Simulation summary

Crystal, Space group, Functional, Imaginary part of the interband dielectric function at 3 eV, Imaginary part of the interband dielectric function at 5 eV
Y6SbSe5, C2/m, r2SCAN+rVV10, 3.7, 6.5
BaSr4Mg, P4/mmm, r2SCAN, 3.7, 1.6